DFT results

Q: What does DFT-PBE give for ZnSn2O3 in Cm?
A: The conduction-band effective mass is 0.82 m₀.

Q: What does DFT-HSE06 give for a (001) slab of Ba2TiO4 in I4/mmm, #139 (13.5 Å film)?
A: The calculated minimum direct energy gap is 3.266 eV.